| crystal | symmetry | theory | result |
|---|---|---|---|
| BiIn4Te3 | I4/mmm, no. 139 | r²SCAN | E_f -0.32 eV atom⁻¹ |
| cation-ordered orthorhombic zinc titanium nitride | - | HSE | lattice thermal conductivity κ_a at 300 K (Boltzmann transport, HSE06 hybrid functional) 24.63 W/(m·K); HSE06-BTE κ_l ∥ b at 300 K 25.31 W/(m·K); HSE06 κ_ph(300 K) along the crystallographic c axis from the Peierls–Boltzmann equation 24.92 W/(m·K); HSE06 BTE mean free path Λ_50 at 50% thermal conductivity accumulation at 300 K 185.6 nm; orientation-averaged phonon thermal conductivity at 300 K excluding phonon-isotope scattering (BTE with the HSE06 hybrid functional) 25.68 W/(m·K); four-phonon scattering rate normalized to the total rate for heat-carrying phonons at 300 K (BTE at the HSE06 level) 3.7 % |